Calculated properties

magnesium nitride Mg₃N₂ in P6₃/mmc, hexagonal, P_{N} (6-fold site), 1 out of 28 by hybrid DFT (HSE06) => theoretical largest spacing between adjacent energy levels near the Fermi level 2.486 eV, theoretical energy gap between occupied and unoccupied states 2.486 eV [measured: undoped Mg3N2 (anti-bixbyite, Ia-3): band gap = 2.8 eV]